First-principles data

Task: estimate the HSE06 result for Al on a lattice site adjacent to an interstitial C atom (Al_Si–C_i) in silicon (Si) (net spin 1 μB at charge 0 and 0 μB at charge -1, in a metastable form at charge -1) (remark: such barriers missed their lab check, and real ones can be far lower).
Answer: Eb,n (classical, CC diagram, q = 0 before capture) 0.05 eV, Marcus electron-capture barrier, q = 0 0.04 eV and Marcus hole-capture barrier, q = -1 1.76 eV

Q: What does r2SCAN on HSE06 geometries give for Ga on Sn's site next to interstitial H in rutile SnO2 (P42/mnm) (charge +1, spin 1/2, about C1 symmetry, nucleus: Sn with 6 O at 2.02 to 2.18 Å, 2.18 Å from the atom with the most spin)?
A: The spin-up minus spin-down electron count in the atom's Voronoi cell is -0.007 electrons.

Task: estimate the PBEsol result for a foreign W atom on the (0001) crystal face of ruthenium (Ru) (P6_3/mmc) (unreconstructed, with the B step (close-packed, with a triangular microfacet), on the vicinal (01-19) surface with terraces 10.5 Å wide on average, between A and B steps in turn, one W per 8.1 Å of step, relative to W in place of a top-layer Ru atom in the terrace's middle) (remark: not checked against measurements).
Answer: relative energy of the solute on a step-edge Ru lattice site 0.17 eV, substitutional site energy at a surface-layer Ru position at the step bottom -0.28 eV, relative energy of the step-bound adatom configuration (additional Ru atom taken at the bulk energy per atom) 0.96 eV and energy of the terrace adatom site, with the extra Ru atom at its bulk chemical potential 1.96 eV

Task: estimate the r²SCAN result for interstitially incorporated Re in amorphous W2C (relaxed from the largest voids, mean over sites) (remark: a learned potential made the glass).
Answer: Bader charge of Re at rest 0.05 e, volume enclosed by the zero-flux surfaces around Re at its equilibrium site 15.1 Å3, μ(Re) at the equilibrium site 0 Bohr magnetons and d_min(Re–X) at rest, X = any neighbouring atom 2.06 Å

Q: What does PBE0-D3(BJ) on r2SCAN+rVV10 geometries give for the reaction S-S + H2O → S-OH + H-S of one molecule with one S-S bond in amorphous GeS2 (at one 2.02 Å bond picked as typical, with the attacked S bonded to 1 S and 1 Ge, and the leaving S to 1 S and 1 Ge at an angle of 105° to the bond) (remark: the same calculation in r2SCAN+rVV10 missed its lab check on reaction energies; a learned potential made the glass)?
A: The ΔEr with respect to the isolated gas molecule and the empty glass host (exothermic if < 0) is 0.71 eV.

Q: What does r2SCAN-D4//rev-vdW-DF2 give for solid Ga(CNtBu)(tBu)3 (molecular crystal, space group P21/c, 8 formula units per primitive cell) (remark: the same calculation in rev-vdW-DF2 missed its lab check on differences between like compounds)?
A: The sublimation energy at 0 K without ZPE is 103.5 kJ/mol, the sublimation enthalpy at 298 K from the static energy with a −2RT correction is 98.5 kJ/mol and the D4 contribution to ΔE_sub (static) is 67.0 kJ/mol.

Q: What does r²SCAN give for a Zn atom (bonded to 4 O; 3.52 Å from the defect) at an O vacancy (charge 0; the missing O was bonded to 3 In and 1 Zn; nearest metals Zn at 1.7 Å, In at 2.0 Å, In at 2.2 Å, In at 2.8 Å and Zn at 3.0 Å) in amorphous multicomponent oxide with In, Ga and Zn cations in a mole ratio of 5:1:3 (remark: such values missed their lab check; a learned potential made the glass; it may ionize in a larger cell)?
A: The ⁶⁷Zn C_Q is 26.9 MHz and the quadrupolar asymmetry parameter ηQ is 0.69.

Task: estimate the r²SCAN result for an In atom (bonded to 5 O; to 6 O without the defect; 2.58 Å from the defect) at an O vacancy (charge 0; the missing O was bonded to 3 In and 1 Ga; nearest metals In at 1.7 Å, Ga at 1.8 Å, In at 2.2 Å, In at 2.6 Å and Ga at 3.0 Å) in non-crystalline In-Ga oxide of metal composition In:Ga = 1:1 (remark: such values missed their lab check, which had only other elements; a learned potential made the glass).
Answer: ¹¹⁵In C_Q 174 MHz and quadrupolar asymmetry parameter ηQ 0.65

Q: What does PBEsol ΔSCF on r2SCAN+rVV10 geometries give for a surface In atom (bonded to 3 P, and to O of the adsorbate; 0.2 Å below the adsorbate-free surface's top heavy atom) beside the adsorbed product of the step MeOH → OMe* + H* (MeOH dissociates at a bond to H) on pristine InP(110) (coverage 0.68 per nm²) (remark: its lab check passed, but had no case like this; its calibration, in a metal, may not carry over; the product may have lower forms)?
A: The In 3d5/2 BE (vs. E_vac of the adsorbate-free surface, one-point calibration to experiment) is 448.83 eV.

Q: What does r2SCAN+rVV10 give for the band of the bend of GeH bonded to three Ge (the lower in wavenumber of 2 such; one mode per cell) at the reacting site after the step GeH3* → GeH* + H2(g) (at two bonded surface atoms (Ge-GeH3 and Ge-H)) on otherwise H-covered Ge(110) (1.4 nm² cell) (remark: not checked against measurements; the product may have lower forms)?
A: The integrated IR absorption intensity per cell, polarised along the surface normal is 2.0 km/mol.

Task: estimate the r2SCAN+rVV10 result for an O vacancy near the interface of amorphous Al2O3 on monolayer WSe2 (4.8 Å into the amorphous Al2O3 from interface 1, at a site bonded to 3 Al) (remark: one site in one model; a metastable level in HSE06; the same calculation in HSE06 missed its lab check).
Answer: thermodynamic charge transition level ε(+1/0) relative to the valence band maximum of monolayer WSe2 0.34 eV

Task: estimate the binary-encounter-Bethe (BEB) theory on G0W0 levels//ωB97X-D3(BJ) result for gaseous Al(iBu) (name: isobutylaluminium) (remark: not checked against measurements).
Answer: rate coefficient for ionization by electron impact (Maxwell–Boltzmann distribution, k_BT_e = 2 eV) 1.1e-15 m³/s, rate coefficient for ionization by electron impact (Maxwell–Boltzmann distribution, k_BT_e = 3 eV) 5.9e-15 m³/s, rate coefficient for ionization by electron impact (Maxwell–Boltzmann distribution, k_BT_e = 5 eV) 3e-14 m³/s and rate coefficient for ionization by electron impact (Maxwell–Boltzmann distribution, k_BT_e = 10 eV) 1.3e-13 m³/s

Q: What does r²SCAN give for an O vacancy with added F near the SiO2/Si(001) interface (model 2) (0.8 Å into the Si from interface 1) (remark: one site in one model; not checked against measurements)?
A: The energy change on passivation, with atoms exchanged with F2 molecules and the Fermi level at the centre of the silicon band gap (negative if energy is released) is -3.25 eV and the energy change on passivation by HF, giving off 1/2 H2, with the Fermi level at the centre of the silicon band gap (negative if energy is released) is -0.44 eV.

Task: estimate the rev-vdW-DF2 result for the reaction NiCp(NO)* → Ni(cyclo[CCHCHCHCH])(NO)* + H* on Al/Ni-terminated NiAl(110) precovered with 2.1 CH3CH(CH2)CH3 per nm² (0.94 nm² cell).
Answer: length of the breaking C-H bond in the transition state 1.74 Å, magnitude of the TS imaginary frequency with the slab atoms held fixed 722 cm⁻¹, total net Bader charge of the adsorbed species in the TS geometry -2.17 e and ZPE correction to the forward barrier -0.22 eV

Task: estimate the r2SCAN+rVV10 result for the reaction Si-H + CH3OH → Si-OCH3 + H2 of one molecule with one Si-H bond in hydrogenated amorphous silicon (a-Si:H) containing 10% hydrogen (H12Si108 supercell) (at one 1.5 Å bond picked for a low transition state, with the attacked Si bonded to H at 1.50, Si at 2.35, Si at 2.45 and Si at 2.49 Å, and the leaving H to 1 Si) (remark: a learned potential made the glass).
Answer: calculated electronic gap of the cell at k = 0 before the gas molecule enters 1.26 eV, calculated band gap Eg of the simulation cell (Γ point, pre-reactive complex) 1.27 eV, calculated Eg(Γ) at the transition state 0.82 eV and calculated Γ–Γ gap of the periodic cell in the product configuration 1.28 eV

Task: estimate the r2SCAN+rVV10//rev-vdW-DF2 result for the sublimation Ca2(iPr-guan)4(s) → Ca2(iPr-guan)4(g) (molecular crystal, space group P-1, 2 formula units per primitive cell, hypothetical packing copied from the Sr analogue) (remark: the same calculation in rev-vdW-DF2 missed its lab check on differences between like compounds).
Answer: sublimation energy at 0 K without ZPE 195.6 kJ/mol and sublimation enthalpy at 298 K from the static energy with a −2RT correction 190.7 kJ/mol